Calculated properties

## Ga on Si's site near the interface of SiO2 on the polar faces of GaN, 2.0 Å into the amorphous SiO2 from interface 2, the N face, (000-1), of GaN against SiO2, at a site bonded to 1 N + 3 O
r2SCAN results
remark: one site in one model; one charge is only metastable; involves a charge at which the stack's own anions bond to each other; the same calculation in HSE06 missed its lab check
+1/0 trap level above the GaN valence band edge: -0.37 eV

## m-HfO<sub>2</sub>(001) on a-SiO<sub>2</sub>, Hf atom (bonded to 6 O at 2.03 to 2.24 Å and 1 Si at 3.08 Å; 2.1 Å from the defect's centre; 1.0 Å into the monoclinic HfO2 from the interface) at an O vacancy (charge 0; 0.6 Å into the amorphous SiO2 from the interface) in a stack
PBEsol ΔSCF on HSE06 geometries results
remark: atoms' shifts narrowly missed their lab check; one small model of the interface; the frozen core made Hf's shifts 21% too large in test molecules
Hf 4f binding energy shift with respect to the same atom without the defect: -0.02 eV
Hf 4f binding-energy shift excluding final-state screening, vs. the same atom with no defect: 0.18 eV
final-state term of ΔE<sub>B</sub>(Hf 4f) relative to the same atom in the defect-free model: -0.20 eV

## amorphous Ga-Zn oxide (Ga:Zn = 1:1), Ga atom (bonded to 4 O at 1.79 to 1.88 Å), defect-free, quenched sample 4
r2SCAN results
remark: such values missed their lab check; a learned potential made the glass
NQCC C_Q for Ga-71: 15.0 MHz
quadrupolar asymmetry parameter η<sub>Q</sub>: 0.83

## Co on the Ni site at the (111) twin boundary in MnP-type NiSi, preferred segregation site, areal solute density 1/1.14 nm⁻²
r2SCAN results
closest Co-Si separation at the solute atom: 2.24 angstrom
closest Co-Ni separation at the solute atom: 2.60 angstrom
Hirshfeld magnetic moment of the Co solute: 0.00 μ_B
atomic volume of the Co solute (Voronoi): 11.0 Å^3